Computed values

α-quartz SiO2(0001) with 9.7 geminal silanols per nm², reaction O-H* + AlMe3 → O-AlMe2* + CH4 (first ligand exchange), 1.44 nm² cell / ωB97M-V//r2SCAN+rVV10 (remark: not checked against measurements) / reactant adsorption energy (negative if bound): -0.99 eV / energy of the separated products relative to the separated reactants: -1.95 eV / reaction energy at the most stable site found, from separated reactants to separated products: -2.83 eV / reaction energy to the adsorbed product state, referenced to the separated reactants, before desorption: -2.15 eV / E$_{des}$ (product): 0.19 eV
F-terminated Si(111) with one F per top-layer Si atom, etch step (*Si)3Si• + PF5(g) → (*Si)3SiF + PF4(g) (the dangling bond taking F from PF5), simulation cell with a 1.15 nm² cross-section parallel to the surface / HSE06-D3(BJ)//r2SCAN+rVV10 with a ωB97M-V cluster correction (remark: not checked against measurements; a structure isn't fully relaxed) / reactant adsorption energy before reaction (negative means binding): -0.22 eV / ΔE (separated reactants → separated products): -0.09 eV / reaction energy to the adsorbed products, referenced to the separated reactants, excluding desorption: -0.27 eV
β-Si$_3$N$_4$ (0001) surface with NH$_2$ and NH densities of 6.0 and 6.0 nm⁻², respectively, reaction N-H* + Co(iPr-amd)2 → N-Co(iPr-amd)* + HiPr-amd (first ligand exchange; iPr-amd = N,N'-diisopropylacetamidinato), cell cross-section 1.50 nm² parallel to the surface / ωB97M-V//r2SCAN+rVV10 (remark: not checked against measurements; a structure isn't fully relaxed) / reactant adsorption energy (negative if bound): -1.07 eV / energy of the separated products relative to the separated reactants: 0.35 eV / reaction energy at the most stable site found, from separated reactants to separated products: 0.00 eV / reaction energy to the adsorbed product state, referenced to the separated reactants, before desorption: -0.77 eV
amorphous Al$_2$O$_3$ at zero adsorbate coverage, ligand transfer O* + CF4 → O-CF3* + F*, which hands F to a top Al atom (originally bonded to 3 O), simulation cell with a 1.11 nm² cross-section parallel to the surface / HSE06-D3(BJ)//r2SCAN+rVV10 (remark: not checked against measurements; one patch of a glass that a learned potential made) / reactant adsorption energy before reaction (negative means binding): -0.21 eV / energy of the product relative to the separated reactants: -2.33 eV
clean GaAs(001)-β2(2×4), reaction Zn(C2H5)2(g) → ZnC2H5* + C2H5* (dissociative adsorption; ZnC2H5 goes to the As atom and C2H5 to the Ga atom) at a threefold atom at the trench's edge and the dimer atom that it bears (bare Ga and bare As), 2.55 nm² cell / r2SCAN+rVV10 (remark: not checked against measurements) / reactant adsorption energy (negative if bound): -1.07 eV / E(product) − E(separated reactants): -1.59 eV
Ge(001)-2x1:Cl, reaction BH3(g) + Cl* → BH2* + HCl(g) (exchange with a surface group; the two bonds swap partners) at a surface Ge atom, cell cross-section 2.56 nm² parallel to the surface / r2SCAN+rVV10 (remark: not checked against measurements) / reactant adsorption energy (negative if bound): -0.50 eV / energy of the separated products relative to the separated reactants: 0.24 eV